detailed balance with unit sticking on optB88-vdW//rev-vdW-DF2 predicts that SiH3OCH(CH2N(CH3)2)(CH3) adsorbed on the Ni(111) surface (remark: the same calculation in rev-vdW-DF2 missed its lab check on binding energies) has a log10 k_des (s⁻¹) at 200 °C of 6.8, a log10 k_des (s⁻¹) at 300 °C of 8.5 and a log10 k_des (s⁻¹) at 400 °C of 9.7.
HSE predicts that B on C's site next to a vacancy of C in 4H-SiC (P63mc) (4H polytype, charge 0, spin 1/2, on the quasi-cubic site of C and the quasi-cubic site of C, about C1 symmetry, nucleus: Si with 3 C at 1.87 to 1.92 Å, 3.21 Å from the atom with the most spin) (remark: the isotropic part lacks core polarization) has a ²⁹Si isotropic hyperfine coupling constant of -177 MHz and an axial spin-dipolar term b of the ²⁹Si A-tensor (A∥ = a_iso + 2b) of -20.1 MHz.